InCu₂La (Fm3̄m) by PBEsol, harmonic -> minimum PBEsol ω_opt at Γ (< 0 if imaginary) 85 1/cm, PBEsol wavenumber of the highest mode at q = 0 with no LO-TO correction 154 1/cm, lowest cell-doubling zone-boundary phonon frequency from PBEsol (imaginary frequencies given as negative) 22 1/cm, frequency of the strongest phonon instability calculated with PBEsol (imaginary shown as negative, 0 if no mode is unstable) 0 1/cm, PBEsol highest phonon frequency ω_max 159 1/cm, centroid of the PBEsol phonon density of states 100 1/cm
PdTl₂As₂Se₆ (P3̄) by r²SCAN, of the electrons alone, at long wavelengths -> birefringence Δn 0.559, refractive index (RI) 4.159
MgBaSiH (P4/nmm) by r²SCAN+rVV10 -> density 3.42 g cm⁻³, ΔE vs. competing phases 138 meV/atom, cohesion energy 3.17 eV atom⁻¹, electronic density of states at the Fermi level N(EF) 0.56 per eV per atom
WOSCl (C2/m) by r²SCAN+rVV10 -> cell volume per atom 19 A^3/atom